solid Co(C15H26P)(CO) (C15H26P has SMILES CCP(CC)CC[c-]1c(C)c(C)c(C)c1C) (crystallizing as discrete molecules in P212121, with Z = 4 for the primitive cell) was studied in rev-vdW-DF2, where its ρ equals 1.363 g/cm³, its min(a, b, c) equals 7.015 Å, its intermediate lattice parameter equals 13.892 Å and its longest unit-cell edge equals 16.211 Å.
the tetragonal polymorph of ZrO2 (P42/nmc) with 6.25% of its cation sites taken by Y and 6.25% by Ta (stress-free, Zr28Y2Ta2O64 SQS supercell, one configuration) was studied in r2SCAN+rVV10, where its mass density equals 6.327 g/cm³ and its effective frequency of the polar lattice vibrations equals 211 cm^-1.
charge-compensated Be-doped tetragonal Hf0.5Zr0.5O2 (P42/nmc) with Be on 3.12% of cation sites and vacancies on 1.56% of O sites (in-plane lattice fixed to the polar phase's (001) plane at -2% biaxial strain, most stable orientation of this phase, one Zr16Hf15BeO63 special quasirandom structure) was studied in r2SCAN+rVV10, where its mass density equals 8.251 g/cm³ and its effective frequency of the polar lattice vibrations equals 232 cm^-1.
Within GGA-PBEsol, randomly placed O atoms on N sites in TaN [Fm-3m] (5.8 defects per 100 lattice sites, i.e. 12% of the N sublattice) (remark: the perfect host distorts too; many defects may have changed form on relaxing; a cell changed shape, which a film might not allow; not fully relaxed) is found to have a ρ of 15.0 g/cm³ and a (V − V_perfect)/V_perfect at equal number of lattice sites (uncertainty ≥ 0.5 pp) of 3.3 %.
Within r2SCAN+rVV10, monoclinic (P21/c) ZrO2 with Sc on 6.25% of the cation sites and V on 6.25% of the cation sites (stress-free, one quasi-random Zr28Sc2V2O64 cell) is found to have a mass density of 5.619 g/cm³ and an effective frequency of the polar lattice vibrations of 337 cm^-1.
Within r2SCAN+rVV10, monoclinic (P21/c) HfO2 with Gd on 12.5% of the cation sites, Ge on 6.25% of the cation sites and compensating vacancies on 3.12% of the O sites (stress-free, one quasi-random Hf26Gd4Ge2O62 cell) (remark: a more distorted form of the stress-free monoclinic phase is lower) is found to have a mass density of 9.491 g/cm³ and an effective frequency of the polar lattice vibrations of 329 cm^-1.
Within GGA-PBEsol, randomly placed H atoms on N sites in Mo2N [I41/amd] (3.1 defects per 100 lattice sites, i.e. 9% of the N sublattice) (remark: the perfect host distorts too; even the perfect host changes shape in PBEsol, so it may not keep this structure) is found to have a ρ of 9.66 g/cm³ and a (V − V_perfect)/V_perfect at equal number of lattice sites (uncertainty ≥ 0.5 pp) of -1.4 %.
Randomly placed interstitial H atoms in Co [P63/mmc] (3.1 per 100 host sites, ferromagnetic initial configuration) was studied in GGA-PBEsol, where its ρ equals 9.44 g/cm³ and its (V − V_perfect)/V_perfect at equal number of lattice sites (uncertainty ≥ 0.5 pp) equals 0.7 %.
Within GGA-PBEsol, randomly placed Al atoms on Rh sites in RhAl [Pm-3m] (11.8 per 100 lattice sites, or 24% of the Rh sites) (remark: a cell changed shape, which a film might not allow) is found to have a ρ of 6.75 g/cm³ and a (V − V_perfect)/V_perfect at equal number of lattice sites (uncertainty ≥ 0.5 pp) of 5.0 %.
Within r2SCAN+rVV10, monoclinic (P21/c) HfO2 with La on 6.25% of the cation sites, Gd on 6.25% of the cation sites and compensating vacancies on 3.12% of the O sites (stress-free, one quasi-random Hf28La2Gd2O62 cell) is found to have a mass density of 9.710 g/cm³ and an effective frequency of the polar lattice vibrations of 320 cm^-1.
Al-doped polar orthorhombic HfO2 (Pca2₁) with Al on 6.25% of cation sites and charge-compensating vacancies on 1.56% of O sites (film orientation (111), 0% biaxial strain, Hf30Al2O63 simulation cell, one quasi-random structure) was studied in r2SCAN+rVV10, where its mass density equals 10.149 g/cm³ and its effective frequency of the polar lattice vibrations equals 290 cm^-1.
Within r2SCAN+rVV10, polar orthorhombic (Pca21) Hf0.5Zr0.5O2 with Al on 6.25% of the cation sites, Gd on 6.25% of the cation sites and compensating vacancies on 3.12% of the O sites (stress-free, one quasi-random Hf14Zr14Al2Gd2O62 cell) is found to have a mass density of 7.948 g/cm³ and an effective frequency of the polar lattice vibrations of 258 cm^-1.
Sr-doped polar orthorhombic ZrO2 (Pca2₁) with Sr on 3.12% of cation sites and charge-compensating vacancies on 1.56% of O sites (stress-free, Zr31SrO63 SQS supercell, one configuration) was studied in r2SCAN+rVV10, where its mass density equals 5.961 g/cm³ and its effective frequency of the polar lattice vibrations equals 300 cm^-1.
solid Hf2(C5H12N3)6Cl2 (C5H12N3 has SMILES CN(C)C(=[N-])N(C)C) (molecular crystal, space group P-1, Z = 1 in the primitive cell) was studied in rev-vdW-DF2, where its ρ equals 1.639 g/cm³.
wurtzite AlN doped with Y (8.33% of all cation sites), with the dopants filling adjacent c-planes in sequence (variable-cell relaxation to zero stress, Al44Y4N48 supercell) was studied in r2SCAN+rVV10, where its mass density equals 3.511 g/cm³, its effective frequency of polar phonons polarised perpendicular to c equals 634 cm^-1 and its effective polar phonon frequency for E ∥ c equals 587 cm^-1.
Within r2SCAN+rVV10, wurtzite AlN with B on 4.17% of the cation sites and Y on 4.17% of the cation sites (stress-free, one quasi-random Al44B2Y2N48 cell) is found to have a mass density of 3.416 g/cm³, an effective frequency of polar phonons polarised perpendicular to c of 643 cm^-1 and an effective polar phonon frequency for E ∥ c of 602 cm^-1.
Pca2₁ HfO2 with an uncompensated oxygen-vacancy concentration of 3.12% of the O sublattice (epitaxial (001) film, in-plane biaxial strain of +2%, Hf32O62 supercell) was studied in r2SCAN+rVV10, where its mass density equals 10.271 g/cm³ and its effective frequency of the polar lattice vibrations equals 293 cm^-1.
HfO2 (monoclinic, P21/c) (epitaxially strained to the (001) plane of the polar phase at -2% biaxial strain, in its own lowest-energy orientation) was studied in r2SCAN+rVV10, where its mass density equals 10.507 g/cm³ and its effective frequency of the polar lattice vibrations equals 365 cm^-1.
Zn-doped polar orthorhombic HfO2 (Pca2₁) with Zn on 9.38% of cation sites and charge-compensating vacancies on 4.69% of O sites (stress-free, Hf29Zn3O61 SQS supercell, one configuration) was studied in r2SCAN+rVV10, where its mass density equals 10.027 g/cm³ and its effective frequency of the polar lattice vibrations equals 293 cm^-1.
polar orthorhombic (Pca21) Hf0.5Zr0.5O2 with Mg on 3.12% of the cation sites and W on 3.12% of the cation sites (stress-free, one quasi-random Hf15Zr15MgWO64 cell) was studied in r2SCAN+rVV10, where its mass density equals 8.209 g/cm³ and its effective frequency of the polar lattice vibrations equals 305 cm^-1.
Within r2SCAN+rVV10, P42/nmc Hf0.5Zr0.5O2 containing 12.5 cation% Y, 6.25 cation% Ce and compensating vacancies on 3.12% of O sites (stress-free, Hf13Zr13Y4Ce2O62 SQS supercell, one configuration) (remark: the tetragonal cell is distorted, and is tetragonal only on average; nearer to cubic than to tetragonal) is found to have a mass density of 7.829 g/cm³ and an effective frequency of the polar lattice vibrations of 270 cm^-1.
solid C8H18Ge2 (SMILES [CH3][Ge]([CH3])([CH3])[C]#[C][Ge]([CH3])([CH3])[CH3]) (hypothetical P21/c molecular crystal with 2 formula units in the primitive cell, packing taken from the Si analog) was studied in rev-vdW-DF2, where its ρ equals 1.458 g/cm³, its cell edge length parallel to the unique axis equals 10.354 Å and its frequency of the lowest optical mode at the Γ point equals 35 cm^-1.
wurtzite-type AlN with zinc substituted on 8.33% and tantalum on 4.17% of the cation sites (stress-free, Al42Zn4Ta2N48 SQS supercell, one configuration) was studied in r2SCAN+rVV10, where its mass density equals 3.951 g/cm³, its effective frequency of polar phonons polarised perpendicular to c equals 648 cm^-1 and its effective polar phonon frequency for E ∥ c equals 589 cm^-1.
Pca2_1 ZrO2:(Y,Ce) with 12.5% Y and 6.25% Ce on the cation sublattice and 3.12% charge-compensating V_O on the O sublattice (stress-free, Zr26Y4Ce2O62 SQS supercell, one configuration) was studied in r2SCAN+rVV10 (remark: the polar phase is strongly distorted), where its mass density equals 5.959 g/cm³ and its effective frequency of the polar lattice vibrations equals 267 cm^-1.